Simulation summary

* Si0.5Ge0.5(100)-(2×1), with one H on each dimer atom, then modified (added O: 6.5 per nm²), recoil ejection of SiO from the surface, kick along the outward normal to the group SiO as a whole with ligands that it shared with its neighbours, which has 2 Si-Si, 1 Si-Ge and 1 O-Si bonds to the surface and whose Si lies 3.56 Å below the highest atom, 1.22 nm² cell at 0 K: r2SCAN (remark: Bader's method divides the host's own bonds unreliably) Bader partial charge on the recoil silicon atom before it is kicked 0.92 e, mean partial charge from Bader analysis on the germanium attached to it before momentum transfer 0.76 e, mean partial charge from Bader analysis on the silicon attached to it before momentum transfer 0.97 e